DFT results

## the gas-phase oxidative addition RhCl3 + PH3 → RhH(PH2)Cl3
ωB97X-D3(BJ) results
length of the reacting P–H bond in the second reactant: 1.42 Å
P–H Mayer bond order in the second reactant (reacting bond): 0.98
phosphorus partial charge in reactant 2 (Hirshfeld scheme): 0.02 e